Computed values

* transition state no. 3 in the aqueous reaction of the fluorine anion F⁻ that cleaves the Ta-O bond of TaO(OH)$_2$-OTaO(OH)$_2$, a Ta$_2$O$_5$ cluster model, 6 further explicit waters, etchant at 1 mol/L, a path on which the metal first binds the new group; at this point: Ta-O breaks: ωB97M-V/SMD//B3LYP-D4 intrinsic atomic orbital charge on the central Ta 1.97 e, intrinsic atomic orbital charge on the leaving O -0.82 e